Computed values

L11 PtAg / DFT (PBEsol) / mean density of states in a window of roughly ±0.2 eV centred on EF 0.399 states/eV per atom / mean Fermi speed 8.399 10⁵ m/s / VRH shear modulus G 66.06 GPa / isotropic Young's modulus in the Voigt–Reuss–Hill (VRH) scheme 178.5 GPa / energy relative to the P63/mmc phase -10.02 meV/atom / polycrystalline Poisson's ratio ν (Hill average) 0.351
GaHg (P213), -2% uniaxial strain along [001] / DFT (PBE) / mean density of states in a window of roughly ±0.2 eV centred on EF 0.441 states/eV per atom / longitudinal stress in uniaxial tension (+) or compression (−) 0.244 GPa
hexagonal TiAlO3 (P63/mmc, hexagonal) / DFT (PBE) (remark: doubtful: the average over energy may be far from the value at the Fermi level itself, and can even change the other way) / mean density of states in a window of roughly ±0.2 eV centred on EF 0.388 states/eV per atom
delta2-molybdenum mononitride / SCAN (remark: doubtful: the k-mesh, or the interpolation on it, may be too coarse) / mean density of states in a window of roughly ±0.2 eV centred on EF 0.447 states/eV per atom
SnSi3C2Ge2 (Pmm2) / DFT (PBE) / mean density of states in a window of roughly ±0.2 eV centred on EF 0.251 states/eV per atom
CoCrS2I2, two-dimensional (2D) nanosheet, lattice parameters set to CoCrS2Br2 values / DFT (PBEsol) / mean density of states in a window of roughly ±0.2 eV centred on EF 0.369 states/eV per atom / spin polarization near EF 18.84 % / max. atomic spin moment ms 2.575 Bohr magnetons
orthorhombic HfNbTi2Si4 (Pmmm, orthorhombic), biaxial ε∥ = +1.6%, (100) plane / DFT-LDA / mean density of states in a window of roughly ±0.2 eV centred on EF 0.589 states/eV per atom
CuAl (Pm-3m) / DFT (PBE) / mean density of states in a window of roughly ±0.2 eV centred on EF 0.321 states/eV per atom / mean Fermi speed 9.020 10⁵ m/s
tetragonal ditantalum silicide (I4/mcm, tetragonal) / DFT (PBEsol) / mean density of states in a window of roughly ±0.2 eV centred on EF 0.558 states/eV per atom
Hf6CoBi2 (P-62m) / LDA (VWN) / mean density of states in a window of roughly ±0.2 eV centred on EF 0.669 states/eV per atom
VRh3 (Pm-3m), +1.6% uniaxial strain along [001] / DFT (PBE) / mean density of states in a window of roughly ±0.2 eV centred on EF 0.610 states/eV per atom / mean Fermi speed 4.756 10⁵ m/s
trigonal SnSi2Ge3 (P3m1, trigonal) / WC / mean density of states in a window of roughly ±0.2 eV centred on EF 0.052 states/eV per atom
Co2Ni2GeSi3 (Pm), +2% uniaxial strain along [001], other dimensions held / DFT (PBEsol) / mean density of states in a window of roughly ±0.2 eV centred on EF 0.351 states/eV per atom / strain energy per atom 4.073 meV/atom / longitudinal stress in uniaxial tension (+) or compression (−) 5.391 GPa
γ-molybdenum monocarbide (P-6m2, hexagonal) / DFT (PBEsol) / mean density of states in a window of roughly ±0.2 eV centred on EF 0.210 states/eV per atom / mean Fermi speed 5.747 10⁵ m/s
MoRuSe2Te2 (P2/m) / LAK / mean density of states in a window of roughly ±0.2 eV centred on EF 0.391 states/eV per atom
NbMoAl4 (F222) / vdW-DF2 / mean density of states in a window of roughly ±0.2 eV centred on EF 0.828 states/eV per atom